Calculated properties

amorphous SiO2 with 4.1 OH per nm², bis(ethylcyclopentadienyl)ruthenium adsorbed on a full inhibitor layer of bis(dimethylamino)dimethylsilane (bound by SiMe2(NMe2)2 + H* → SiC4H12N* + C2H7N; 2.1 per nm²), 1.45 nm² cell, gas at 10 Pa; transition-state theory on ωB97M-V//r²SCAN+rVV10 (remark: not checked against measurements; one patch of a glass that a learned potential made; the slab has a lower form; with estimated vibrations); log10 of the equilibrium fractional coverage by the intact molecule, ignoring reactions (250 °C): -6.4